Computed values

Task: estimate the RPBE result for the (10-10) surface of Ca2PbF6 (P-3m1) (7.0 Å film).
Answer: CBM depth below vacuum 1.77 eV

Q: What does PBE+D3(BJ) give for the (10-10) surface of wurtzite CdS (P63mc) (7.2 Å film)?
A: The CBM depth below vacuum is 4.26 eV.
As measured, CdS (P63mc) has an electron affinity of 4.5 eV (n-type).

Q: What does r²SCAN give for the (11-20) surface of Al2PAs (R3m) (7.9 Å film)?
A: The CBM depth below vacuum is 4.29 eV.

Q: What does PBE give for the (110) surface of chalcopyrite CuInS2 (I-42d) (3.9 Å film)?
A: The CBM depth below vacuum is 4.05 eV.
In experiments on CuInS2 (chalcopyrite, I-42d), the electron affinity is 4.04 eV.

Q: What does PBEsol give for an AuScO2(10-10) slab (P6_3/mmc) (slab thickness = 8.4 Å)?
A: The CBM depth below vacuum is 3.18 eV.

Task: estimate the PBEsol result for a 2D sheet of Cr4O4Br3Cl (remark: doubtful).
Answer: CBM depth below vacuum 4.61 eV

Task: estimate the PW91 result for a Ba2CaB2O6(100) slab (C2/m) (slab thickness = 12.6 Å).
Answer: CBM depth below vacuum 1.10 eV

Task: estimate the PBE+D3 result for the (010) surface of Hg3S2Se (Cm) (12.6 Å film).
Answer: CBM depth below vacuum 5.03 eV